Computed values

formula	space group	system	method	remark	result
TaSi6C7	R3m	C-site N (site 2 of 7), 14.3% N doping	HSE06	-	density of states within about 0.4 eV of the Fermi energy 0.122 states/eV per atom
Y3MnAlS7	P6_3	-	optB88-vdW	-	total spin magnetic moment of the cell 10 μ_B; largest on-site spin moment 4.328 μ_B
SeO2 (selenious anhydride)	Pmc2_1	Se-site Al (site 2 of 2), 1 out of 8	rVV10	-	energy of substitution -3.56 eV
RuCo2Cu4Au2	Immm	-	PBEsol	-	total magnetic moment per atom 0.54 μB per atom
Fe5Ge3	P6_3/mcm	Fe-site Al (8-fold site), 1 out of 20	r2SCAN+rVV10	-	density of states within about 0.4 eV of the Fermi energy 0.591 states/eV per atom; spin polarisation of the electronic states near the Fermi level -41.92 %; total spin magnetic moment of the cell 45.28 μ_B; largest on-site spin moment 2.849 μ_B
NbMo4	Fmmm	(010) facet, 4.5 Å thick film	HISS	-	calculated band gap 0.00 eV
LuH2Br	R-3m	-	rVV10	-	C13 10.63 GPa; C33 52.94 GPa; C44 9.80 GPa; Hill-averaged Poisson ratio 0.263
La3FeAu	C2/m	(010) facet, 7.7 Å thick film	r2SCAN+rVV10	-	workfunction 2.65 eV
palmierite-type K2PbMo2O8	-	-	r2SCAN+rVV10	doubtful: it includes the strain energy of another functional's geometry	enthalpy of formation -2.18 eV atom⁻¹
RaF2 (radium difluoride)	Fm-3m	(111) facet, 11.0 Å thick film	HISS	-	electron affinity (EA) 0.88 eV
GaVO4 (gallium orthovanadate)	C2/m	(001) facet, 18.6 Å thick film	HISS	-	electron affinity (EA) 4.17 eV
Zr2Ni4GaSb	P-3m1	neutral Sb-site vacancy, 32-site supercell	r²SCAN	-	density of states within about 0.4 eV of the Fermi energy 0.542 states/eV per atom